Calculated properties

Q: What does r²SCAN give for ordered Mg0.75Zn0.25Ge0.5Si0.5O3 in P1?
A: The effective mass of electrons is 0.42 m0.

Task: estimate the r²SCAN+rVV10 result for N_O in a sheet of SnO (stannous oxide) (12.5% N substitution).
Answer: work function Φ 5.21 eV